DFT results

SrPbSn₂O₆ (space group Pmn2₁, no. 31), on the lattice of SrPbRu2O6 | HSE06 hybrid DFT | theoretical band gap 3.05 eV
MnNbP₂ (space group P3̄m1, no. 164), at 3 GPa | DFT (PBE) | theoretical band gap 0.00 eV
Sn2Cu5Te7 (space group C2), -3% uniaxial strain along [001], other dimensions held | DFT-LDA | theoretical band gap 0.00 eV
KBiF₄ (space group Cmmm, no. 65), on the lattice of AgBiF4 | HSEsol | theoretical band gap 4.40 eV
BiSbSe3, sheet | HSE06 hybrid DFT | theoretical band gap 1.16 eV
TiTaRuPt (space group Pmmm, no. 47) | DFT (PBE) | theoretical band gap 0.00 eV
SiO2 (space group P6222), +2.4% biaxial strain in the (10-10) plane, other dimensions held | HSE06@PBE | theoretical band gap 7.08 eV [observed: unstrained SiO2 (quartz, P3121): band gap 9.0 eV (approximate)]
ZnO (space group F-43m) | SCAN | theoretical band gap 1.06 eV [observed: band gap 3.27 eV (zinc blende)]